DFT results

[r2SCAN] Pd3Pt3B2 [Cmcm]: DOS at the Fermi level (SOC included) = 0.42 per eV per atom